Calculated properties

monoclinic TmLuO2(O2) (P2/m, #10)
functional: r2SCAN+rVV10
formation energy: -3.32 eV/atom

monoclinic NaHoSnGeTe4 (P2/m, #10)
functional: HSE06
remark: 4f levels left out
calculated band gap: 1.05 eV

orthorhombic La3GeC (Pnma, #62)
functional: r2SCAN
formation energy: -0.52 eV/atom

LuAl3Te6 (P-31c)
functional: HSE06
calculated band gap: 2.39 eV

orthorhombic NiIrSn2 (Pnnm, #58), (011) facet, NM calculation
functional: r2SCAN+rVV10
work function: 4.37 eV

orthorhombic Ge5Si (Cmc2_1, #36)
functional: r2SCAN
shear modulus: 58 GPa
Young's modulus: 139 GPa

HgSbAs (R3m), (0001) surface
functional: r2SCAN+rVV10
surface energy: 0.23 J/m2

monoclinic CuTcO4 (C2/m, #12)
functional: r2SCAN
volume: 13.3 Å³/atom